First-principles data

Q: What does DFT-PBE give for rhombohedral LuSc2LaO6 (space group R32)?
A: The directional harmonic mean hole mass ⟨1/mh*⟩⁻¹ is 0.812 m_e.